Within DFT-r2SCAN, a neutral Cs vacancy in Cs2BaSn2S4 (C2/m) (27-atom cell) is found to have a mean outward shift of the defect site's first shell of neighbours of -0.063 Å and a largest shift of a host atom of 0.353 Å.